Calculated properties

Within PBE, WMoO6 (P4mm) is found to have a lattice parameter a of 5.314 angstrom and a c lattice constant of 4.105 angstrom.